Simulation summary

With r²SCAN ΔSCF on r²SCAN+rVV10 geometries, we obtain for an F atom (bonded to Mo; accepting an H bond from O; F-Mo 1.89 Å; one of 4 alike) of intact adsorbed MoF6 on non-crystalline Al2O3 carrying 7.2 OH per nm² of surface (surface coverage 0.90 nm⁻²) (remark: not checked against measurements; one small patch, and a learned potential made the glass; the surface is metastable, as it has a lower form; includes a rearrangement of the slab; at best metastable, as a reacted form is lower; a bond of the surface opens) a F 1s core-electron binding energy shift (ΔCEBE) relative to F bound to Mo in an isolated MoF6 molecule of -3.04 eV, an initial-state contribution to the fluorine 1s chemical shift from fluorine bonded to molybdenum in MoF6 vapour of -2.04 eV and a screening contribution to the F 1s binding energy shift with respect to F bound to Mo in gaseous MoF6 of -1.00 eV.

With PBEsol ΔSCF on r²SCAN+rVV10 geometries, we obtain for an F atom (bonded to B; one of 3 alike) of intact adsorbed BF3 on α-cristobalite SiO2(101) with 2.4 OSiMe3 and 2.4 OH per nm² (coverage 0.61 per nm²) (remark: not checked against measurements; one of several forms of this termination) a F 1s core-electron binding energy shift (ΔCEBE) relative to F bound to B in an isolated BF3 molecule of -3.25 eV.